With r²SCAN+rVV10, we obtain for P63/mmc C(0001) on Fm-3m TiC(100) a work of interfacial separation of 0.42 J/m², a minimum distance across the interface d_min of 3.50 Å and a contact potential difference Φ(C) − Φ(TiC) of -0.33 eV.
With r²SCAN+rVV10, we obtain for the TiAl3(112)/La2Hf2O7(110) interface (remark: this method failed a lab check: work of separation) a work of interfacial separation of 0.84 J/m².